Computed values

Compound  Symmetry  Functional  Remark  Result
NaTlIn2I4  P2/m  r2SCAN+rVV10  -  mean Bader effective charge Q_B of Na 0.87 e; mean Bader effective charge Q_B of Tl 0.56 e; mean Bader effective charge Q_B of In 0.64 e; mean Bader effective charge Q_B of I -0.68 e
InCsO2  I-42d  r2SCAN  -  electron density-of-states effective mass 0.36 m_0; effective density of states in the conduction band at 300 K 5.5e+18 cm⁻³; CB1–CB2 separation 3.06 eV; hole effective mass m_p* 4.1 m_0; hole density-of-states effective mass 4.7 m_0; effective density of states in the valence band at 300 K 2.6e+20 cm⁻³
TcRb2IBr5  I4mm  r2SCAN+rVV10  -  hole effective mass in the ab plane 1.5 m_0; hole effective mass along [001] 0.83 m_0
VZn6  Fm-3m  r2SCAN  -  V atomic magnetic moment μ(V) 1.52 μ_B
InYCaCl6  P-31c  r2SCAN+rVV10  -  average Bader volume of Ca 13.1 Å^3; average Bader volume of Y 14.0 Å^3; average Bader volume of In 31.5 Å^3; average Bader volume of Cl 35.4 Å^3
Na3Ca2RhO6  C2/m  r2SCAN+SOC  -  MAE/V 0.27 MJ/m³; magnetocrystalline anisotropy (MCA) 0.25 meV per magnetic atom
Pd3MgLa2Ge4  P-4m2  r2SCAN  -  C_abs/V of a small sphere in water (400–700 nm) 19 μm²/μm³; C_abs/V of a small sphere in water (700–1350 nm) 8.0 μm²/μm³
Ni2BiTbO6  R3  HSE06  4f moments left out  magnitude of the largest Ni magnetic moment within atomic spheres 1.69 μ_B
thallium tetrachloroaurate  C2/c  r2SCAN+rVV10  -  elastic modulus c44 13.2 GPa; elastic modulus c55 5.0 GPa; elastic modulus c66 4.8 GPa; elastic modulus c15 1.7 GPa; elastic modulus c25 1.2 GPa; elastic modulus c35 -1.4 GPa
C15H13BrO4  P-1  r2SCAN+rVV10  -  electron effective mass m* 8.10 m_0
BaAuIn4  Cmcm  r2SCAN  -  unscreened intraband plasma energy 4.55 eV; minimum unscreened plasma energy over polarizations 4.08 eV; lowest bulk plasmon energy 10.76 eV; plasmonic quality factor −ε_1/ε_2 at 633 nm 0.80; absorptance averaged over the solar spectrum in the opaque limit 29 %; luminous transmittance of a 10 nm thick film 23 %
CaGeF6  Fm-3m  r2SCAN  -  Ge 4s PDOS per atom integrated over occupied states 0.5; occupied Ge 4s band centre relative to the VBM -6.41 eV; Ge 4p PDOS per atom integrated over occupied states 0.7; occupied Ge 4p band centre relative to the VBM -3.66 eV; F 2p PDOS per atom integrated over occupied states 5.7; occupied F 2p band centre relative to the VBM -1.43 eV